DFT results

Compound & Symmetry & Case & Functional & Conduction band minimum below the vacuum level [eV] \\
\hline
Ga₅P₂As₃ & Imm2 & (100) facet, 3.9 Å thin film & DFT (r2SCAN) & 3.59 \\